Computed values

Calculations on F on N's site next to Mn on Ga's site in wurtzite GaN [P63mc] (charge -1, spin 5/2, about C1 symmetry, nucleus: Ga with 4 N at 1.92 to 1.95 Å, 3.24 Å from the atom with the most spin) with HSE06 (remark: the isotropic part lacks core polarization) yield an isotropic ⁶⁹Ga hyperfine coupling a of 10.1 MHz and an axial ⁶⁹Ga hyperfine coupling b (A∥ = a + 2b) of 0.70 MHz.
Calculations on Pd on Ga's site in zinc-blende GaAs [F-43m] (charge -1, spin 1, about C3v symmetry, nucleus: Ga with 4 As at 2.42 to 2.46 Å, 4.09 Å from the atom with the most spin, mean of 3 alike) with DD-PBE0 on HSE06 geometries (remark: the ground state is unsure; sensitive to the k-mesh; rough, as it's sensitive to the k-mesh; the isotropic part lacks core polarization) yield an isotropic ⁶⁹Ga hyperfine coupling a of -12.1 MHz and an axial ⁶⁹Ga hyperfine coupling b (A∥ = a + 2b) of -0.07 MHz.
Calculations on a titanium–germanium defect pair (TiGa–GeGa) in monoclinic Ga₂O₃ (charge +1, spin 1/2, on the Ga site with 4 O at a mean 1.84 Å and the Ga site with 6 O at a mean 2.00 Å, about C1 symmetry, nucleus: Ga with 4 O at 1.83 to 1.87 Å, 3.45 Å from the atom with the most spin) with PBEsol on HSE06 geometries (remark: rough, as it's sensitive to the k-mesh; the isotropic part lacks core polarization) yield an isotropic ⁶⁹Ga hyperfine coupling a of 1.02 MHz and an axial ⁶⁹Ga hyperfine coupling b (A∥ = a + 2b) of 0.49 MHz.
With r2SCAN on HSE06 geometries, we obtain for Ga on P's site in zinc-blende GaP [F-43m] (charge 0, spin 1, about C3v symmetry, nucleus: Ga with 4 P at 2.36 to 2.37 Å, 5.96 Å from the atom with the most spin, mean of 6 alike) (remark: the ground state is unsure; the isotropic part lacks core polarization; in a test radical the isotropic part was over 25% off the all-electron value) an isotropic ⁶⁹Ga hyperfine coupling a of 18.0 MHz and an axial ⁶⁹Ga hyperfine coupling b (A∥ = a + 2b) of 3.13 MHz.
Calculations on Ir on Ga's site in InGaZnO4 [P2/m] (Ga and Zn ordered in rows, charge 0, spin 1, about Cs symmetry, nucleus: Ga with 5 O at 1.86 to 2.21 Å, 3.39 Å from the atom with the most spin, mean of 2 alike) with r2SCAN on HSE06 geometries (remark: the isotropic part lacks core polarization; in a test radical the isotropic part was over 25% off the all-electron value) yield an isotropic ⁶⁹Ga hyperfine coupling a of 62.0 MHz and an axial ⁶⁹Ga hyperfine coupling b (A∥ = a + 2b) of 2.74 MHz.
Calculations on Ga on Sn's site next to a vacancy of O in rutile SnO2 [P42/mnm] (charge +2, spin 1/2, about Cs symmetry, nucleus: Ga with 5 O at 1.84 to 2.19 Å, part of the defect, 2.19 Å from the atom with the most spin) with DD-PBE0 on HSE06 geometries (remark: the isotropic part lacks core polarization) yield an isotropic ⁶⁹Ga hyperfine coupling a of -28.8 MHz and an axial ⁶⁹Ga hyperfine coupling b (A∥ = a + 2b) of -1.07 MHz.
With HSE06, we obtain for a gallium–aluminum defect pair (GaIn–AlIn) in cubic In₂O₃ (charge +1, spin 1/2, on the In site with 6 O at a mean 2.18 Å and the In site with 6 O at a mean 2.19 Å, about C1 symmetry, nucleus: Ga with 5 O at 1.91 to 2.06 Å, part of the defect, 2.71 Å from the atom with the most spin) (remark: the isotropic part lacks core polarization) an isotropic ⁶⁹Ga hyperfine coupling a of -46.3 MHz and an axial ⁶⁹Ga hyperfine coupling b (A∥ = a + 2b) of -1.16 MHz.